Computed values

The etch reaction ZnO(s) + 2 HCl(g) + 2 pyridine(g) → ZnCl2(py)2(g) + H2O(g) (py = pyridine) of bulk ZnO (P63mc) was studied in r2SCAN+rVV10, where its overall reaction energy per atom removed equals -2.07 eV. Within r2SCAN+rVV10, the etch reaction Cu(s) + HCOOH(g) → Cu(HCOO)(g) + 0.5 H2(g) of bulk copper (Fm-3m) is found to have an overall reaction energy per atom removed of 3.16 eV. The reaction Ni* + 2 Cl* + dmpe(g) → Ni vacancy + NiCl2(dmpe)(g) (dmpe = 1,2-bis(dimethylphosphino)ethane) at a top Ni atom (originally bonded to 5 Cl) on NiCl2(10-14) (1.44 nm² cell) was studied in HSE06-D3(BJ)//r2SCAN+rVV10 (remark: not checked against measurements; another spin state is close in energy), where its overall reaction energy per atom removed equals 0.64 eV. The reaction Al* + 3 F* + 3 HCl(g) → AlCl3(g) + 3 HF(g) at the added Al atom (originally bonded to 5 F) on α-AlF3(01-12) with one added AlF3 unit (1.92 nm² cell) was studied in rev-vdW-DF2//r2SCAN+rVV10 (remark: r2SCAN+rVV10 missed its lab check on which materials etch), where its overall reaction energy per atom removed equals 3.57 eV.